When SnGeSe4 (C2/m) is calculated with DFT-LDA (remark: doubtful: it includes the strain energy of another functional's geometry), the energy of formation is -0.23 eV/atom.

We ran r2SCAN meta-GGA on Bi2LiNaO6 (R32) and found that its energy of formation is -1.24 eV/atom.

When HfZrN2 (I41/amd) is calculated with GGA-PBE, the energy of formation is -1.74 eV/atom.

When BiSb3Se2Te4 (Cm) is calculated with PBE+D3(BJ), the energy of formation is -0.21 eV/atom.

We ran PET-OMat-S (machine-learned potential) on YAgAu3In (R3m) and found that its energy of formation is -0.44 eV/atom.

When rutile vanadium dioxide (P4_2/mnm) is calculated with DFT-LDA, the energy of formation is -2.77 eV/atom. As measured, VO2 (P42/mnm) has a formation enthalpy of -713 kJ/mol (tetragonal).

When vacancy-ordered double perovskite rubidium hexachlorotellurate (Fm-3m) is calculated with r2SCAN meta-GGA, the energy of formation is -1.48 eV/atom. In experiments on it, the formation enthalpy is -1237 kJ/mol (single crystal, 298 K).

When In3AlGa4N8 (R-3m) is calculated with PET-OMat-S+D3(BJ) (machine-learned potential), the energy of formation is -0.13 eV/atom.